## Sn₃HfSe₈ (space group Pm-3m), at 2 GPa
rSCAN results
near-Fermi-level density of states (DOS, window half-width ≈ 0.4 eV): 0.685 states/eV per atom

## Si₈Ge₇C (space group F-43m)
r²SCAN results
near-Fermi-level density of states (DOS, window half-width ≈ 0.4 eV): 0.067 states/eV per atom

## ZrCrCN (space group Cm)
PBE results
near-Fermi-level density of states (DOS, window half-width ≈ 0.4 eV): 0.216 states/eV per atom
maximum local spin moment: 2.008 μ_B

## ReNb₂WS₈ (space group Pmm2), -1% biaxial strain in the (001) plane
optB88-vdW results
near-Fermi-level density of states (DOS, window half-width ≈ 0.4 eV): 0.272 states/eV per atom

## Ta₂CN (space group P-6m2)
PBEsol results
near-Fermi-level density of states (DOS, window half-width ≈ 0.4 eV): 0.489 states/eV per atom
energy measured from that of the Imm2 ordering with an unlike-pair fraction of 62%: -5.074 meV/atom

## GaB2Sb3 (space group P3m1)
r²SCAN results
near-Fermi-level density of states (DOS, window half-width ≈ 0.4 eV): 0.124 states/eV per atom

## TiCrCN (space group Cm)
r²SCAN results
near-Fermi-level density of states (DOS, window half-width ≈ 0.4 eV): 0.133 states/eV per atom
maximum local spin moment: 2.454 μ_B

## Co₉MoTa₂ (space group R3m), +1.6% biaxial strain in the (0001) plane
LDA results
near-Fermi-level density of states (DOS, window half-width ≈ 0.4 eV): 0.999 states/eV per atom
strain energy Es: 10.45 meV/atom
mean in-plane stress σ∥ (positive = tensile): 8.976 GPa

## Sn₃Ge₃As₈ (space group R-3m)
LDA results
near-Fermi-level density of states (DOS, window half-width ≈ 0.4 eV): 0.606 states/eV per atom

## VTa₅N₆ (space group P-6), +1% uniaxial strain along [1-100], other dimensions held
r²SCAN results
near-Fermi-level density of states (DOS, window half-width ≈ 0.4 eV): 0.156 states/eV per atom
strain energy Es: 1.695 meV/atom
tension-positive uniaxial stress: 5.315 GPa

## CuPt₅Mn₆ (space group Pmmm)
PBEsol results
near-Fermi-level density of states (DOS, window half-width ≈ 0.4 eV): 0.574 states/eV per atom
spin polarisation near the Fermi level: -21.62 %
maximum local spin moment: 3.814 μ_B

## Nb₄Ta₂C₃N₃ (space group P3m1)
PBEsol results
near-Fermi-level density of states (DOS, window half-width ≈ 0.4 eV): 0.391 states/eV per atom

## pyrochlore Sb₂Pb₂O₇, +2% uniaxial strain along [110]
SCAN results
remark: doubtful: the cells may differ in a second way, such as a distortion that only some of them made, so their differences needn't come from the stated change
near-Fermi-level density of states (DOS, window half-width ≈ 0.4 eV): 0.187 states/eV per atom

## NaO (space group Pm-3m)
r2SCAN+rVV10 results
near-Fermi-level density of states (DOS, window half-width ≈ 0.4 eV): 1.095 states/eV per atom

## Fe₃Ru₃La₂Si₄ (space group P2/m), -1.5% uniaxial strain along [010], other dimensions held
PBEsol results
near-Fermi-level density of states (DOS, window half-width ≈ 0.4 eV): 0.837 states/eV per atom
spin polarisation near the Fermi level: -40.92 %
maximum local spin moment: 1.298 μ_B
tension-positive uniaxial stress: -4.093 GPa

## Al₂Nb₃Hf₃C₄ (space group P3m1), at 4 GPa
PBEsol results
near-Fermi-level density of states (DOS, window half-width ≈ 0.4 eV): 0.317 states/eV per atom

## Al₃Hf₃C₅ (space group P6₃/mmc), -1% biaxial strain in the (10-10) plane
r²SCAN results
near-Fermi-level density of states (DOS, window half-width ≈ 0.4 eV): 0.075 states/eV per atom
strain energy Es: 3.719 meV/atom
mean in-plane stress σ∥ (positive = tensile): -4.958 GPa

## SnSiGe₈C₂ (space group Cm), +0.8% biaxial strain in the (010) plane
PBEsol results
near-Fermi-level density of states (DOS, window half-width ≈ 0.4 eV): 0.108 states/eV per atom
strain energy Es: 1.379 meV/atom
mean in-plane stress σ∥ (positive = tensile): 1.450 GPa

## TeSe (space group Imma)
BLYP results
near-Fermi-level density of states (DOS, window half-width ≈ 0.4 eV): 0.531 states/eV per atom

## Pb₃C₂Ge (space group P3m1)
TPSS results
near-Fermi-level density of states (DOS, window half-width ≈ 0.4 eV): 0.274 states/eV per atom

## In₆P₂As₃Sb (space group P3m1), +3% biaxial strain in the (0001) plane, other dimensions held
PBEsol results
near-Fermi-level density of states (DOS, window half-width ≈ 0.4 eV): 0.491 states/eV per atom
strain energy Es: 18.95 meV/atom
mean in-plane stress σ∥ (positive = tensile): 4.075 GPa

## Ni₄Ir₄Ge₃Si₅ (space group Pm)
r²SCAN results
near-Fermi-level density of states (DOS, window half-width ≈ 0.4 eV): 0.307 states/eV per atom

## Fe₂SSe (space group C222)
WC results
near-Fermi-level density of states (DOS, window half-width ≈ 0.4 eV): 1.221 states/eV per atom
maximum local spin moment: 2.560 μ_B

## ZrTi2N3 (space group C2/m), +2.4% biaxial strain in the (010) plane, other dimensions held
r²SCAN results
near-Fermi-level density of states (DOS, window half-width ≈ 0.4 eV): 0.411 states/eV per atom
strain energy Es: 22.33 meV/atom
mean in-plane stress σ∥ (positive = tensile): 13.79 GPa

## Pb₄PtRh (space group Cmme), +1% uniaxial strain along [100]
PBE results
remark: doubtful
near-Fermi-level density of states (DOS, window half-width ≈ 0.4 eV): 0.526 states/eV per atom

## NbMo₃S₈ (space group P-6m2)
PBE results
remark: doubtful
near-Fermi-level density of states (DOS, window half-width ≈ 0.4 eV): 0.187 states/eV per atom

## HfTiCN (space group Cm)
PBEsol results
near-Fermi-level density of states (DOS, window half-width ≈ 0.4 eV): 0.282 states/eV per atom

## AgMg₁₄Sb (space group P-6m2), -2% uniaxial strain along [0001]
PBEsol results
near-Fermi-level density of states (DOS, window half-width ≈ 0.4 eV): 0.397 states/eV per atom
tension-positive uniaxial stress: -1.610 GPa

## CsOs2S6 (space group Fd-3m)
PBE results
near-Fermi-level density of states (DOS, window half-width ≈ 0.4 eV): 0.994 states/eV per atom

## Ru₅PdGeSi₅ (space group P4mm)
WC results
near-Fermi-level density of states (DOS, window half-width ≈ 0.4 eV): 0.556 states/eV per atom

## Sn₃AlV₁₂ (space group Pmmm), at 5 GPa
r2SCAN+rVV10 results
remark: doubtful
near-Fermi-level density of states (DOS, window half-width ≈ 0.4 eV): 1.129 states/eV per atom

## SbB₇N₈ (space group Cm), -0.75% uniaxial strain along [010]
PBE+D3(BJ) results
remark: doubtful: the k-mesh, or the interpolation on it, may be too coarse
near-Fermi-level density of states (DOS, window half-width ≈ 0.4 eV): 0.043 states/eV per atom
strain energy Es: 1.404 meV/atom
tension-positive uniaxial stress: -5.079 GPa